Computed values

Compound  Space group  Method  Result
triclinic C₁₀H₁₁N₃O₅  P-1, triclinic  r²SCAN+rVV10  first-neighbor distance r(C–C) 1.38 angstrom
orthorhombic ordered Ba₀.₃₇₅Sr₀.₁₂₅Ca₀.₅  Pmn2₁, orthorhombic  r²SCAN  first-neighbor distance r(Ca–Ca) 4.04 angstrom; nearest-neighbour bond length d(Ba–Ca) 4.10 angstrom; nearest-neighbour bond length d(Sr–Ca) 4.10 angstrom
tetragonal Mg1 Mn1 Sb1  P4/nmm, tetragonal  r²SCAN  nearest-neighbour bond length d(Mn–Sb) 2.78 angstrom; nearest-neighbour bond length d(Mg–Sb) 2.89 angstrom
rhombohedral Ag1 B1 Pt2  R-3m, rhombohedral  r²SCAN  nearest-neighbour bond length d(Pt–B) 2.15 angstrom; nearest-neighbour bond length d(Pt–Ag) 2.86 angstrom
tetragonal Ba1 O10 Pa4  I4/mmm, tetragonal  r²SCAN  nearest-neighbour bond length d(Pa–O) 2.21 angstrom; nearest-neighbour bond length d(Ba–O) 2.69 angstrom
monoclinic La1 O6 Pt1 Sr2  P2₁/c, monoclinic  r²SCAN  nearest-neighbour bond length d(Pt–O) 1.97 angstrom; nearest-neighbour bond length d(La–O) 2.33 angstrom; nearest-neighbour bond length d(Sr–O) 2.54 angstrom
trigonal Cd1 Cl9 Cs3 Pb2  P-3m1, trigonal  r²SCAN+rVV10  nearest-neighbour bond length d(Cd–Cl) 2.60 angstrom; nearest-neighbour bond length d(Pb–Cl) 2.80 angstrom; nearest-neighbour bond length d(Cs–Cl) 3.85 angstrom
trigonal Ac1 Cr2 K1 O8  P-3m1, trigonal  r²SCAN  nearest-neighbour bond length d(Cr–O) 1.59 angstrom; nearest-neighbour bond length d(Ac–O) 2.48 angstrom; nearest-neighbour bond length d(K–O) 2.88 angstrom